Simulation summary

harmonic transition-state theory on optB88-vdW//rev-vdW-DF2 run on breakdown of CHCCH already adsorbed on rhodium (211) into CHC* and CH* (remark: the same calculation in rev-vdW-DF2 missed its lab check on barriers; DFT didn't follow the whole path) finished: log10 of the forward rate constant in s⁻¹ (200 °C) = 5.4, log10 of the forward rate constant in s⁻¹ (300 °C) = 6.7, log10 of the forward rate constant in s⁻¹ (400 °C) = 7.7, log10 of the backward rate constant in s⁻¹ (300 °C, per site at unit coverages) = 1.3
DFT-HSE06 run on tetragonal LuPd2Si2 (No. 139) (remark: not checked against measurements) finished: Fermi surface area summed over both spins = 27.4 Å⁻², mean Fermi velocity = 8.16 ×10⁵ m/s, density of states at the Fermi level = 0.354 states/(eV atom)
PBEsol + Boltzmann transport with a constant mean free path run on orthorhombic YAlSi (No. 63), structure optimized with r2SCAN, axes chosen so that b > c > a (remark: not checked against measurements) finished: transverse orbital magnetoresistance Δρ/ρ (averaged over three axes, with field times mean free path at 100 T nm) = 1.3 %, transverse orbital magnetoresistance Δρ/ρ (averaged over three axes, with field times mean free path at 1000 T nm) = 40 %, longitudinal orbital magnetoresistance Δρ/ρ (averaged over three axes, with field times mean free path at 100 T nm) = 0.48 %, longitudinal orbital magnetoresistance Δρ/ρ (averaged over three axes, with field times mean free path at 1000 T nm) = 16 %
dielectric-dependent range-separated hybrid r2SCAN run on substrate-free 1L 2H-MoTe2 with one Na adatom (remark: the defect holds the carrier little better than the perfect sheet does; a charge is only barely stable; such values missed their lab check) finished: transition level above valence band (0/-1) = 1.79 eV, transition level below conduction band (0/-1) = 0.11 eV, transition level relative to the vacuum level (0/-1) = -3.61 eV
r2SCAN+rVV10 with HSE06 band edges run on α-As2Se3, Br_Se center, Wyckoff 4e, CN = 2 (As), ⟨d⟩ = 2.43 Å, μ = μ(pure element) for each species (remark: not checked against measurements) finished: formation energy with Fermi level in mid gap = 0.48 eV, most stable charge with Fermi level in mid gap = 1 e
DFT-r2SCAN run on tetragonal (P42/nmc) ZrO2 with Gd on 6.25% of the cation sites and Ta on 6.25% of the cation sites, stress-free, one quasi-random Zr28Gd2Ta2O64 cell (remark: the same calculation in r2SCAN+rVV10 missed its lab check) finished: energy relative to the polar Pca21 phase = 16.4 meV per formula unit
DFT-PBEsol run on hydroxylated α-Al2O3(0001), with 15.3 bridging OH per nm², band of the bend of OH bonded to two Al (the 2nd highest in wavenumber of 3 such; 2 modes per cell) at the reacting site before the step O-H* + MoCl5 → O-MoCl4* + HCl, 1.4 nm² cell (remark: such values missed their lab check in r2SCAN+rVV10; less sure, as it couples to atoms that were held) finished: harmonic wavenumber (intensity-weighted mean) = 777 cm-1
HSE06 on r2SCAN+rVV10 geometries run on slab model of the orthorhombic Pca21 Hf0.5Zr0.5O2 (111) surface (free-standing, 3 cation layers), polarization along c, alternating Hf and Zr planes, 4 O per 45 Å² cell on each surface replaced by 2 F each (remark: not checked against measurements; it may have no barrier to the lower form; only metastable; the k-mesh can miss a band edge) finished: ionisation energy (polarization's positive face) = 10.37 eV, ionisation energy (polarization's negative face) = 10.19 eV, electron affinity (polarization's positive face) = 4.32 eV, electron affinity (polarization's negative face) = 4.15 eV, calculated band gap (counting any surface states) = 6.04 eV
optB88-vdW//rev-vdW-DF2 run on elementary step NH3* → NH2* + H* on C-covered Mo(321) with 9.0 preadsorbed C atoms per nm², 1.11 nm² of surface per periodic cell (remark: the same calculation in rev-vdW-DF2 missed its lab check on clean surfaces' barriers; the surface itself rearranges; the layer rearranges into a higher form than its reference, and a lower one may exist; the search may have missed a lower arrangement of the layer; may include a further rebuilding of the surface) finished: reverse activation barrier from the separately adsorbed products = 1.53 eV
RPBE on r2SCAN+rVV10 geometries run on single Sn atom on freestanding pristine monolayer 1H-MoS2 (remark: the same calculation in r2SCAN+rVV10 missed its lab check) finished: binding energy (at its deepest site, against the free atom, positive if bound) = 0.63 eV, energy relative to the free atom (at the transition state for passing through) = 5.93 eV
scalar-relativistic LDA run on neutral Na atom interacting with a neutral Tc atom in vacuum, state: lowest found, energy reference: free atoms (remark: not checked against measurements) finished: interaction energy (1.1 Å apart) = 52.56 eV, interaction energy (1.2 Å apart) = 34.50 eV, interaction energy (1.3 Å apart) = 22.47 eV, interaction energy (1.4 Å apart) = 14.29 eV, interaction energy (1.5 Å apart) = 9.185 eV, interaction energy (1.6 Å apart) = 6.027 eV
HSE06 on r2SCAN geometries run on amorphous InGaZnO4, Zn atom (bonded to 4 O; 3.89 Å from the defect) at an O vacancy holding two H (charge 0; as two H on metals; the missing O was bonded to 2 Ga and 1 Zn; nearest metals Ga at 1.7 Å, Ga at 1.9 Å, Zn at 2.0 Å, Zn at 3.8 Å and In at 3.9 Å) (remark: such values missed their lab check; a learned potential made the glass) finished: quadrupole coupling C_Q of ⁶⁷Zn = 17.1 MHz
TASK on r2SCAN+rVV10 geometries run on 2H-phase MoSe2 (P63/mmc) with 12.5% substitution of V for Mo (dopant density 2.0×10²¹ cm⁻³), bulk layered material, ordered neutral dopants, lattice constants fixed at pristine r2SCAN+rVV10 values, SOC neglected (remark: not checked against measurements) finished: mean energy of the majority-spin V d level in the valence band (above the valence band edge) = -0.880 eV, bottom of the majority-spin V d level in the valence band (above the valence band edge) = -1.19 eV, top of the majority-spin V d level in the valence band (above the valence band edge) = -0.250 eV, filling of the majority-spin V d level in the valence band = 98 %, share on V of the majority-spin V d level in the valence band = 31 %
PBEsol on r2SCAN geometries run on W (Im-3m), As on W's site at the top of the slip by 1/2[1-11] on (110) (remark: not checked against measurements) finished: segregation energy (on the site nearest the fault plane, negative if bound) = -1.126 eV
RPBE//r2SCAN+rVV10 run on bulk ZnF2 (P42/mnm), etch reaction ZnF2(s) + C2H6(g) → ZnF(C2H5)(g) + HF(g) (remark: only r2SCAN+rVV10 has a lab check's verdict) finished: overall reaction energy per atom removed = 1.95 eV
PBE0-D3(BJ) run on gas-phase reaction RuO3 → RuO2 + O (remark: not checked against measurements) finished: bond dissociation enthalpy at 298 K = 404.9 kJ/mol, reaction entropy at 298 K and 1 bar = 140 J/(mol K)